1. Ta2S5 (C2/c): r2SCAN+rVV10 density 5.96 g/cm³, energy above competing phases 158 meV/atom, cohesive energy 5.49 eV/atom
2. cubic Ti-Mn-Ga compound Ti4Mn3Ga (Im-3m): DFT-PBEsol magnetic moment 0.1 μB per atom